HfZrTi2S8 in Cmm2, No. 35 (ε_biax = +2% in the (001) plane) was studied in DFT (PBE), where its longest distance from S to its first shell of neighbours equals 2.649 Å and its strain normal to the (001) plane equals -1.447 %.
Within DFT (PBEsol), HfSnS4 in Cmmm, No. 65 (under uniaxial strain of +1.5% in the [100] direction) is found to have a longest distance from S to its first shell of neighbours of 2.639 Å and a mean transverse strain of -0.198 %.
Within DFT (PBE), Na2KS3 in Amm2 is found to have a longest distance from S to its first shell of neighbours of 2.151 Å.
Sb4S3Se3 in Pmc2_1, No. 26 was studied in PBE+D3(BJ), where its longest distance from S to its first shell of neighbours equals 2.683 Å.